* MoMn2N (#160), +2% (11-20) biaxial strain: r²SCAN density of states within about 0.2 eV of the Fermi level 0.778 states/eV per atom, mean Fermi velocity 2.672 10⁵ m/s, spin polarisation near the Fermi level -8.31 %, largest spin moment on one atom 2.854 μB
* Sn2Rh (#140), -1% (001) biaxial strain: MGGAC density of states within about 0.2 eV of the Fermi level 0.379 states/eV per atom
* FePt4Zn (P4/mmm): GGA-PBEsol density of states within about 0.2 eV of the Fermi level 0.609 states/eV per atom, spin polarisation near the Fermi level -16.29 %, shear modulus (Hill average) 87.62 GPa, Young's modulus (Hill average) 234.3 GPa, elastic constant C11 412.8 GPa, elastic constant C12 126.6 GPa
* CSi4 (#44): GGA-PBEsol (remark: doubtful: the k-mesh, or the interpolation on it, may be too coarse) density of states within about 0.2 eV of the Fermi level 0.072 states/eV per atom
* InZn7Ba2 (#115): GGA-PBEsol density of states within about 0.2 eV of the Fermi level 0.675 states/eV per atom
* MgCr4 (#87): r²SCAN density of states within about 0.2 eV of the Fermi level 0.789 states/eV per atom
* Ga2B3N3P2 (I-4m2): HSE density of states within about 0.2 eV of the Fermi level 0.201 states/eV per atom
* Cu2Te2Se (#12): GGA-PBEsol density of states within about 0.2 eV of the Fermi level 0.489 states/eV per atom